Q: What does r2SCANh give for AgIn15Mo8O48 (Cm)?
A: The formation energy is -1.80 eV atom⁻¹.

Task: estimate the r2SCAN+rVV10 result for CsTaWN4 (P63).
Answer: formation energy -0.88 eV atom⁻¹

Task: estimate the hybrid DFT (HSE06) result for Li3TaO4 (lithium orthotantalate) (P2/c).
Answer: formation energy -2.58 eV atom⁻¹

Task: estimate the DFT (r2SCAN) result for Bi2MgSe4 (Imma).
Answer: formation energy -0.65 eV atom⁻¹

Q: What does DFT (r2SCAN) give for Rb3ScAs2 (Ibam)?
A: The formation energy is -0.85 eV atom⁻¹.

Q: What does r2SCAN+rVV10 give for MgCd2Te3 (P42/mnm)?
A: The formation energy is -0.63 eV atom⁻¹.

Q: What does r2SCAN+rVV10 give for Ac2O2S (P-3m1)?
A: The formation energy is -3.45 eV atom⁻¹.

Task: estimate the DFT (PBEsol) result for Th2CuAu3 (P6/mmm).
Answer: formation energy -0.61 eV atom⁻¹

Q: What does r2SCANh give for K3WAsSe3 (Pnma)?
A: The formation energy is -0.93 eV atom⁻¹.

Q: What does DFT (r2SCAN) give for Sc3Nb6C8 (P-31m)?
A: The formation energy is -0.69 eV atom⁻¹.

Task: estimate the HSE06+D3 result for Cd2SnS4 (I-4).
Answer: formation energy -0.60 eV atom⁻¹

Q: What does DFT (r2SCAN) give for Na2ZnGeO4 (Pna21)?
A: The formation energy is -1.88 eV atom⁻¹.

Task: estimate the DFT (r2SCAN) result for Ti4IrSe8 (P-3m1).
Answer: formation energy -1.13 eV atom⁻¹

Q: What does r2SCAN+rVV10 give for Ba4MnCu4Al (P2/m)?
A: The formation energy is -0.06 eV atom⁻¹.

Q: What does DFT (r2SCAN) give for TiO (Pmmn)?
A: The formation energy is -2.75 eV atom⁻¹.
When TiO (phase not stated) is measured, the formation enthalpy is -518.4 kJ/mol (298 K).

Q: What does DFT (r2SCAN) give for BaTa10S4 (P4/mmm)?
A: The formation energy is -0.67 eV atom⁻¹.